compound  space group  system  functional  result
GaBNP  P3m1  (11-20) surface, 9.5 Å film  LDA  CBM depth below vacuum 4.13 eV
ZnZrHf2P  Cmc21  -  PET-OMAD-S (machine-learned potential)  ΔEf -0.64 eV per atom
Mg12PdIn3  P4/mmm  neutral Mg vacancy (site 2 of 5), 32-atom cell  PBEsol  density of states N(E) averaged over approximately EF ± 0.4 eV 0.426 states/eV per atom
Ti4Ir3  P-1  neutral Ir vacancy (site 2 of 3), 28-atom cell  HISS  density of states N(E) averaged over approximately EF ± 0.4 eV 0.403 states/eV per atom